Compound & Symmetry & Functional & Result \\
\hline
Pb2Si5O12 & I-4 & r2SCAN & mass per unit volume 4.07 g/cm³; energy relative to the most stable decomposition products 97 meV/atom; cohesive energy per atom 5.90 eV per atom \\
CdPt3O6 & Cmmm & r2SCAN & ΔH_f -0.84 eV per atom \\
cubic SrHF & F4̄3m, cubic & optB86b-vdW & atomic volume 16.3 A^3/atom \\
monoclinic AlLiNa₂F₆ & C2/c, monoclinic & r²SCAN+rVV10 & ΔH_f -3.43 eV per atom \\